Calculated properties

## LaSr4 in R-3m, no. 166
PET-OMAD-S (machine-learned potential) results
lowest optical phonon at the zone centre (negative if imaginary): 23.13 cm⁻¹

## ordered SnS0.5Se0.5 in Pmn21, no. 31, biaxially strained by +2% in the (010) plane, cell otherwise fixed
rev-vdW-DF2 results
energy relative to the unstrained cell: 4.894 meV/atom
mean in-plane stress, positive in tension: 1.581 GPa

## TiGeSi in P2, no. 3, pressure: 8 GPa
GGA-PBE results
lattice constant a: 4.832 Å
lattice constant b: 8.274 Å
lattice constant c: 4.927 Å
density: 5.748 g/cm³
mean distance to the nearest neighbour: 2.553 Å
shortest distance from Si to its first shell of neighbours: 2.546 Å

## ideal β-cristobalite silica, +1.2% [111] uniaxial strain
PET-OMAD-S+D3(BJ) (machine-learned potential) results
energy relative to the unstrained cell: 1.512 meV/atom
uniaxial stress, positive in tension: 2.374 GPa

## ordered In0.5Ga0.5Se, sheet, uniaxial Δa/a_0 = +3.2%, with a the shortest lattice vector
GGA-PBEsol results
remark: doubtful
electron affinity: 4.69 eV

## NaBiH6 in R-3, no. 148, biaxially strained by +1.5% in the (0001) plane, cell otherwise fixed
GGA-PBE results
remark: doubtful
density of states within about 0.2 eV of the Fermi level: 0.059 states/eV per atom

## ordered Si0.5Ge0.5 in R-3m, no. 166, +2% [11-20] uniaxial strain
GFN1-xTB (tight binding) results
remark: doubtful: the gap is so narrow that the bands may be crossed or inverted
theoretical smallest direct gap: 0.871 eV

## Re2S3Se in Pm
PBE+D3(BJ) results
density of states within about 0.4 eV of the Fermi level: 0.298 states/eV per atom